| formula | system | method | lowest optical phonon frequency at q = 0 [cm-1] |
|---|---|---|---|
| solid Ba(C11H21N2)2 (C11H21N2 has SMILES CC(=CC(C)=NC(C)C)[N-]C(C)C) | molecular crystal, space group C2/c, Z = 2 in the primitive cell, hypothetical structure based on the Sr analogue | rev-vdW-DF2 | 16 |